Q: What does EAM (force field) give for Ta3Pd2 (I4/mmm) (+3% biaxial strain in the (100) plane, other dimensions held)?
A: The strain energy per atom is 32.31 meV/atom and the mean in-plane stress σ∥ (positive = tensile) is 9.431 GPa.

Q: What does SevenNet-0 (machine-learned potential) give for BaSbH (P1, no. 1) ((010) plane strained biaxially by -3%)?
A: The strain energy per atom is 6.129 meV/atom and the mean in-plane stress σ∥ (positive = tensile) is -1.103 GPa.

Q: What does MACE-MPA-0 (machine-learned potential) give for AlIn5P5Sb (Pmm2, no. 25) (+2% uniaxial deformation along [100])?
A: The strain energy per atom is 2.404 meV/atom and the longitudinal stress in uniaxial tension (+) or compression (−) is 1.431 GPa.

Q: What does PET-OMAD-S (machine-learned potential) give for Ca2W2N5 (C2/m) (+4.5% shear strain between [010] and [001])?
A: The strain energy per atom is 5.758 meV/atom and the shearing stress (τ) is 2.804 GPa.

Q: What does PET-OMat-S (machine-learned potential) give for NiAl4 intermetallic (I4/m, no. 87) ((001) plane strained biaxially by -1.2%)?
A: The strain energy per atom is 2.032 meV/atom and the mean in-plane stress σ∥ (positive = tensile) is -1.901 GPa.

Task: estimate the PBEsol result for TaNb2SiGe5 (C2, no. 5) ((001) plane strained biaxially by -1.2%).
Answer: strain energy per atom 5.423 meV/atom and mean in-plane stress σ∥ (positive = tensile) -4.749 GPa

Q: What does EAM (force field) give for A15 Ta3Au (Pm-3n) (-3% biaxial strain in the (111) plane, other dimensions held)?
A: The strain energy per atom is 39.36 meV/atom and the mean in-plane stress σ∥ (positive = tensile) is -11.30 GPa.

Q: What does PBEsol give for ordered Al0.5Ga0.5 (R-3m, no. 166) ((0001) plane strained biaxially by -1.5%) (remark: doubtful: the k-mesh, or the interpolation on it, may be too coarse)?
A: The strain energy per atom is 3.103 meV/atom and the mean in-plane stress σ∥ (positive = tensile) is -1.063 GPa.

Q: What does r2SCAN+rVV10 give for GeSb2Te4 (R3m) (+2.4% uniaxial strain along [11-20])?
A: The strain energy per atom is 3.228 meV/atom and the longitudinal stress in uniaxial tension (+) or compression (−) is 1.364 GPa.

Q: What does PBEsol give for the barium copper silver antimonide Ba2CuAgSb2 (P-6m2, no. 187) (+2% uniaxial deformation along [11-20])?
A: The strain energy per atom is 2.755 meV/atom and the longitudinal stress in uniaxial tension (+) or compression (−) is 1.636 GPa.

Q: What does PET-OMAD-S (machine-learned potential) give for NiAs-type magnesium telluride (+1% uniaxial deformation along [11-20])?
A: The strain energy per atom is 0.518 meV/atom and the longitudinal stress in uniaxial tension (+) or compression (−) is 0.642 GPa.

Q: What does Stillinger-Weber (force field) give for CdHgZn2S4 (I-42m) (+1% uniaxial strain along [001])?
A: The strain energy per atom is 0.438 meV/atom and the longitudinal stress in uniaxial tension (+) or compression (−) is 0.637 GPa.

Q: What does PBEsol give for the lanthanum copper silver silicide LaCuAg3Si2 (Amm2, no. 38) ((001) plane strained biaxially by +3%) (remark: doubtful)?
A: The strain energy per atom is 10.35 meV/atom.

Q: What does r2SCAN give for Au12Zn3Cu intermetallic (Im-3m, no. 229) (under biaxial strain of +2.4% in the (001) plane, other dimensions fixed) (remark: doubtful)?
A: The strain energy per atom is 16.38 meV/atom.

Q: What does PET-OMat-S (machine-learned potential) give for Fe7Ni2 intermetallic (P-3m1, no. 164) ((0001) plane strained biaxially by +1.2%)?
A: The strain energy per atom is 3.499 meV/atom and the mean in-plane stress σ∥ (positive = tensile) is 3.998 GPa.

Q: What does MACE-MPA-0 (machine-learned potential) give for SnCdAsSb (Cc, no. 9) ([001] axis strained by +2%, remaining dimensions unchanged)?
A: The strain energy per atom is 2.396 meV/atom and the longitudinal stress in uniaxial tension (+) or compression (−) is 1.165 GPa.